compound; symmetry; method; result
LaTiOSe2; C2/m, no. 12; r2SCAN meta-GGA; "number of electrons in occupied 5d states per La atom 1.3; occupied La 5d band center relative to the valence band maximum -4.22 eV; number of electrons in occupied 4f states per La atom 0.2; occupied La 4f band center relative to the valence band maximum -3.23 eV; number of electrons in occupied 3d states per Ti atom 2.4; occupied Ti 3d band center relative to the valence band maximum -2.53 eV"
C11H15N5O3S; P21, no. 4; r2SCAN+rVV10; "number of electrons in occupied 2p states per N atom 3.5; occupied N 2p band center relative to the valence band maximum -4.57 eV; number of electrons in occupied 3p states per S atom 3.8; occupied S 3p band center relative to the valence band maximum -2.58 eV"
Li2CeSnS4; P2/m, no. 10; r2SCAN meta-GGA; "number of electrons in occupied 3p states per S atom 4.8; barycentre of the filled part of the S 3p band referenced to the Fermi energy -2.97 eV"
YMn2Ga4; I4/mmm, no. 139; r2SCAN meta-GGA; "number of electrons in occupied 4d states per Y atom 2.3; barycentre of the filled part of the Y 4d band referenced to the Fermi energy -2.82 eV; number of electrons in occupied 3d states per Mn atom 5.7; barycentre of the filled part of the Mn 3d band referenced to the Fermi energy -2.57 eV; number of electrons in occupied 4s states per Ga atom 1.1; barycentre of the filled part of the Ga 4s band referenced to the Fermi energy -7.09 eV"
La2PtCu4Ga3; P-4m2, no. 115; r2SCAN meta-GGA; "number of electrons in occupied 3d states per Cu atom 9.7; barycentre of the filled part of the Cu 3d band referenced to the Fermi energy -3.20 eV; number of electrons in occupied 4s states per Ga atom 1.3; barycentre of the filled part of the Ga 4s band referenced to the Fermi energy -6.44 eV; number of electrons in occupied 4p states per Ga atom 2.5; barycentre of the filled part of the Ga 4p band referenced to the Fermi energy -2.48 eV"
Fr6H5I; C2/m, no. 12; r2SCAN+rVV10; "number of electrons in occupied 1s states per H atom 1.6; occupied H 1s band center relative to the valence band maximum -0.41 eV; number of electrons in occupied 5p states per I atom 5.7; occupied I 5p band center relative to the valence band maximum -2.08 eV"
Ca2CuAl2; Immm, no. 71; r2SCAN meta-GGA; "number of electrons in occupied 3d states per Cu atom 9.8; barycentre of the filled part of the Cu 3d band referenced to the Fermi energy -3.15 eV; number of electrons in occupied 3p states per Al atom 3.0; barycentre of the filled part of the Al 3p band referenced to the Fermi energy -2.20 eV"
Ag6Al; C2/m, no. 12; r2SCAN meta-GGA; "number of electrons in occupied 4d states per Ag atom 9.8; barycentre of the filled part of the Ag 4d band referenced to the Fermi energy -5.01 eV; number of electrons in occupied 3p states per Al atom 2.7; barycentre of the filled part of the Al 3p band referenced to the Fermi energy -3.44 eV"
Pb3(SeO3)2Cl2; C2/c, no. 15; r2SCAN meta-GGA; "number of electrons in occupied 3p states per Cl atom 5.5; occupied Cl 3p band center relative to the valence band maximum -1.72 eV; number of electrons in occupied 2p states per O atom 4.9; occupied O 2p band center relative to the valence band maximum -2.82 eV"
C2H9Cl2NNiO4; P21, no. 4; r2SCAN+U+rVV10; "number of electrons in occupied 2p states per C atom 2.3; occupied C 2p band center relative to the valence band maximum -5.59 eV; number of electrons in occupied 2p states per O atom 4.9; occupied O 2p band center relative to the valence band maximum -3.96 eV; number of electrons in occupied 3p states per Cl atom 5.6; occupied Cl 3p band center relative to the valence band maximum -1.44 eV"
LaPd2Bi2; P21/m, no. 11; r2SCAN+rVV10; "number of electrons in occupied 5d states per La atom 2.0; barycentre of the filled part of the La 5d band referenced to the Fermi energy -2.28 eV; number of electrons in occupied 4f states per La atom 0.2; barycentre of the filled part of the La 4f band referenced to the Fermi energy -1.61 eV; number of electrons in occupied 4d states per Pd atom 9.3; barycentre of the filled part of the Pd 4d band referenced to the Fermi energy -3.26 eV"
NaLiYCl5; C2/c, no. 15; r2SCAN+rVV10; "number of electrons in occupied 4d states per Y atom 1.6; number of electrons in occupied 3p states per Cl atom 5.6; occupied Cl 3p band center relative to the valence band maximum -1.06 eV"